Calculated properties

Within r²SCAN, a periodically ordered alloy containing 1 Al_Si per 16 Si lattice sites in silicon (Si) in Fd-3m, cubic (charge-neutral Si15Al cell with F-43m symmetry, sheared on the (111) plane in the [11-2] direction, remaining stresses relaxed to zero) is found to have a Si-Al bond length (most elongated bond of this type) under a shear strain of 38.5% of 2.516 Å and a Si-Al bond length (most elongated bond of this type) under a shear strain of 42% of 2.526 Å.